Task: estimate the PBEsol result for InAl₄Sb₅ [I-4, #82].
Answer: hole conductivity effective mass (directional harmonic mean) 0.149 m₀, Hill-averaged shear modulus G_H 27.23 GPa, polycrystalline Young's modulus (Hill) 69.45 GPa, elastic tensor component C11 82.31 GPa and elastic tensor component C12 33.11 GPa

Task: estimate the EV93 result for SrCa₂N₂ [P-3m1, #164].
Answer: hole conductivity effective mass (directional harmonic mean) 1.546 m₀

Task: estimate the r²SCAN+SOC result for Fr2SnCl4 [I4/mmm].
Answer: hole conductivity effective mass (directional harmonic mean) 0.224 m₀

Q: What does LDA give for SrAl₂Te₄ [P4/nbm, #125]?
A: The hole conductivity effective mass (directional harmonic mean) is 0.280 m₀.

Q: What does PBEsol give for In₂Ga₅N₇ [R3m, #160] (remark: doubtful: the gap is so narrow that the bands may be inverted)?
A: The hole conductivity effective mass (directional harmonic mean) is 0.262 m₀.

Task: estimate the r2SCAN result for InGaTeS₅ [P1, #1] (remark: doubtful).
Answer: hole conductivity effective mass (directional harmonic mean) 2.066 m₀

Task: estimate the LDA result for HfSn₃SSe₇ [P3m1, #156].
Answer: hole conductivity effective mass (directional harmonic mean) 0.272 m₀

Q: What does r²SCAN+D3(BJ) give for Rb₂Sb₂STe₃ [P1, #1] (remark: doubtful)?
A: The hole conductivity effective mass (directional harmonic mean) is 1.496 m₀.